Calculated properties

When Al in place of one Si atom 5.1 Å below the Si/Ti-terminated Ti5Si3(0001) surface is calculated with BEEF-vdW on rescaled rev-vdW-DF2 geometries (remark: the same calculation in rev-vdW-DF2 missed its lab check on pure metals), the reaction energy ΔE for host + Al(s) → Al-substituted host + Si(s) is 1.32 eV.

When substitutional N at a top-layer Al site of the Al/Ni-terminated NiAl(110) surface (N moves off-site on relaxation) is calculated with rev-vdW-DF2 (remark: this method missed its lab check on pure metals), the E_form(N_Al) with respect to NH3(g) − 3/2 H2(g) and solid Al is 2.77 eV and the energy of segregation from the corresponding site 4.2 Å deep to this site (negative if favorable) is -1.41 eV.

We ran RPBE on rescaled rev-vdW-DF2 geometries on S in place of one Mo atom 1.1 Å below the Si-terminated tetragonal MoSi2(112) surface (S relaxes off the site) (remark: the same calculation in rev-vdW-DF2 missed its lab check on pure metals; metastable, as the impurity lies lower away from the site) and found that its incorporation energy of S in place of Mo (vs. gaseous H2S less H2 for S, crystalline Mo for the removed atom) is 2.51 eV and its energy of segregation from the corresponding site 5.0 Å deep to this site (negative if favorable) is -2.62 eV.

We ran rev-vdW-DF2 on a single Ge-for-Co substitution 2.1 Å under the mixed Al–Co termination of CoAl(110) (remark: this method missed its lab check on pure metals; metastable, as a structure with a displaced host atom lies over 1 eV lower) and found that its E_f(Ge_Co) vs. solid Ge and FM bulk Co is 1.66 eV and its energy of segregation from the corresponding site 4.1 Å deep to this site (negative if favorable) is -1.04 eV.

We ran rev-vdW-DF2 on Co/Si-terminated CoSi(100) with one Co atom 0.1 Å below the surface replaced by In (In moves off-site on relaxation) (remark: this method missed its lab check on pure metals; the clean slab may be magnetic) and found that its ΔE for host + InH3(g) → host with In replacing one Co + 3/2 H2(g) + Co(s, ferromagnetic) is -1.73 eV.

We ran r²SCAN+rVV10 on rescaled rev-vdW-DF2 geometries on one Ag-for-Si substitution 1.9 Å deep in PtSi(011) with Si termination (b < a < c setting) (remark: the same calculation in rev-vdW-DF2 missed its lab check on pure metals) and found that its reaction energy ΔE for host + Ag(s) → Ag-substituted host + Si(s) is 1.69 eV and its energy of segregation from the corresponding site 5.1 Å deep to this site (negative if favorable) is 0.49 eV.

When substitutional Sn at a site 4.4 Å below the Mo(110) surface is calculated with BEEF-vdW on rescaled rev-vdW-DF2 geometries (remark: the same calculation in rev-vdW-DF2 missed its lab check on pure metals), the formation energy of substitutional Sn on the Mo site (relative to bulk solid α-Sn and Mo) is 0.68 eV.

We ran BEEF-vdW on rescaled rev-vdW-DF2 geometries on a single Al_Rh defect on a site 4.5 Å under the stepped (211) surface of Rh (remark: the same calculation in rev-vdW-DF2 missed its lab check on pure metals) and found that its reaction energy ΔE for host + Al(s) → Al-substituted host + Rh(s) is -1.71 eV.

We ran r²SCAN+rVV10 on rescaled rev-vdW-DF2 geometries on B in place of one Si atom 1.5 Å below the Si-terminated CoSi2(111) surface (remark: the same calculation in rev-vdW-DF2 missed its lab check on pure metals; the thin clean slab is slightly more stable with its upper planes slid) and found that its E_form(B_Si) with respect to BH3(g) − 3/2 H2(g) and solid Si is 0.47 eV.

We ran RPBE on rescaled rev-vdW-DF2 geometries on Mo filling a single Ni vacancy 4.4 Å beneath the δ-Ni2Si(100) surface with Ni termination (b < a < c setting) (remark: the same calculation in rev-vdW-DF2 missed its lab check on pure metals; the clean slab may be magnetic) and found that its E_f(Mo_Ni) vs. solid Mo and FM bulk Ni is 0.95 eV.

We ran r²SCAN+rVV10 on rescaled rev-vdW-DF2 geometries on one arsenic atom incorporated on the silicon sublattice in the outermost plane of the silicon-terminated (10-12) face of TaSi2 (remark: the same calculation in rev-vdW-DF2 missed its lab check on pure metals) and found that its E_form(As_Si) with respect to AsH3(g) − 3/2 H2(g) and solid Si is -1.46 eV and its energy of segregation from the corresponding site 4.2 Å deep to this site (negative if favorable) is -1.29 eV.

When substitutional In at a site 5.4 Å below the Cu(100) surface is calculated with r²SCAN+rVV10 on rescaled rev-vdW-DF2 geometries (remark: the same calculation in rev-vdW-DF2 missed its lab check on pure metals), the E_form(In_Cu) with respect to InH3(g) − 3/2 H2(g) and solid Cu is -1.69 eV.

When a single N-for-Si substitution 4.9 Å under the mixed Ni–Si termination of NiSi(111) (b < a < c setting) is calculated with r²SCAN+rVV10 on rescaled rev-vdW-DF2 geometries (remark: the same calculation in rev-vdW-DF2 missed its lab check on pure metals), the E_form(N_Si) with respect to NH3(g) − 3/2 H2(g) and solid Si is 4.04 eV.

When Cl in place of one Si atom 0.5 Å below the Si-terminated tetragonal WSi2(112) surface (Cl relaxes off the site) is calculated with BEEF-vdW on rescaled rev-vdW-DF2 geometries (remark: the same calculation in rev-vdW-DF2 missed its lab check on pure metals; a whole plane shifted sideways, so it may depend on the slab's size; metastable, as the impurity lies lower away from the site), the E_f(Cl_Si) vs. HCl(g) − 0.5 H2(g) and solid Si is -0.25 eV and the energy of segregation from the corresponding site 4.4 Å deep to this site (negative if favorable) is -4.53 eV.

When substitutional Ge at a site 1.9 Å below the Pd(100) surface is calculated with rev-vdW-DF2 (remark: this method missed its lab check on pure metals), the reaction energy ΔE for host + Ge(s) → Ge-substituted host + Pd(s) is -1.76 eV and the energy of segregation from the corresponding site 3.9 Å deep to this site (negative if favorable) is -0.04 eV.

When Ru_Ti in a-Ti47N33O20 (mean of the per-site values) is calculated with PBEsol on r²SCAN geometries (remark: not checked against measurements; a learned potential made the glass), the ΔE_sub, reference: bulk Ru, bulk Ti is 3.28 eV.

We ran RPBE on rescaled rev-vdW-DF2 geometries on the (110) face of tantalum with one tin atom incorporated substitutionally in its first atomic layer (remark: the same calculation in rev-vdW-DF2 missed its lab check on pure metals) and found that its formation energy of substitutional Sn on the Ta site (relative to bulk solid α-Sn and Ta) is -1.35 eV and its energy of segregation from the corresponding site 4.6 Å deep to this site (negative if favorable) is -1.28 eV.

When one tungsten atom incorporated on the silicon sublattice in the outermost plane of the silicon-terminated (110) face of Mo3Si is calculated with RPBE on rescaled rev-vdW-DF2 geometries (remark: the same calculation in rev-vdW-DF2 missed its lab check on pure metals), the reaction energy ΔE for host + W(s) → W-substituted host + Si(s) is 3.03 eV and the energy of segregation from the corresponding site 3.2 Å deep to this site (negative if favorable) is 0.99 eV.

When B in place of one Pt atom 4.6 Å below the Pt(111) surface (B relaxes off the site) is calculated with rev-vdW-DF2 (remark: this method missed its lab check on pure metals), the E_form(B_Pt) with respect to BH3(g) − 3/2 H2(g) and solid Pt is -0.90 eV.

When substitutional Hf at the Ru site 4.2 Å below the Ru/Si-terminated (110) surface of CsCl-type RuSi is calculated with BEEF-vdW on rescaled rev-vdW-DF2 geometries (remark: the same calculation in rev-vdW-DF2 missed its lab check on pure metals), the reaction energy ΔE for host + Hf(s) → Hf-substituted host + Ru(s) is 1.70 eV.

When one O-for-Al substitution 5.8 Å deep in RuAl(100) with Al termination (O moves off-site on relaxation) is calculated with r²SCAN+rVV10 on rescaled rev-vdW-DF2 geometries (remark: the same calculation in rev-vdW-DF2 missed its lab check on pure metals), the incorporation energy of O in place of Al (vs. gaseous H2O less H2 for O, crystalline Al for the removed atom) is 4.98 eV.

We ran rev-vdW-DF2 on Ni(100) (FM state) with O on one Ni site 5.2 Å deep (O moves off-site on relaxation) (remark: this method missed its lab check on pure metals) and found that its substitutional defect formation energy E_f (μ_O from gas-phase H2O minus H2, μ_Ni from the ferromagnetic elemental solid) is 2.95 eV.

We ran rev-vdW-DF2 on one zinc atom incorporated on the silicon sublattice in the outermost plane of the silicon-terminated (111) face of NiSi2 (remark: this method missed its lab check on pure metals) and found that its reaction energy ΔE for host + Zn(s) → Zn-substituted host + Si(s) is -0.03 eV and its energy of segregation from the corresponding site 4.6 Å deep to this site (negative if favorable) is 0.27 eV.

We ran rev-vdW-DF2 on Sb in place of one Ti atom 4.7 Å below the Si-terminated C54-TiSi2(111) surface (axes a < b < c) (remark: this method missed its lab check on pure metals; the clean surface is partly reconstructed) and found that its E_form(Sb_Ti) with respect to SbH3(g) − 3/2 H2(g) and solid Ti is 3.53 eV.